Calculated properties

2H-AlN, lithium replacing aluminum paired with sulfur replacing nitrogen (LiAl–SN), charge +1, spin 1, about Cs symmetry, nucleus: Al with 4 N at 1.88 to 1.90 Å, 4.62 Å from the atom with the most spin, mean of 2 alike by hybrid DFT (HSE06) => ²⁷Al quadrupolar coupling constant -2.05 MHz, quadrupole asymmetry parameter 0.89, spin density integrated over the atom's Voronoi cell 0.003 electrons, p-projected spin magnetization within the atom's PAW sphere 0.002 electrons, d-projected spin magnetization within the atom's PAW sphere 0.001 electrons